Crystal & Space group & Functional & Average band spin splitting at the Fermi energy calculated with r2SCAN [meV] \\
\hline
HfZrBCl₂ & P3m1, #156 & r2SCAN with spin-orbit coupling & 51 \\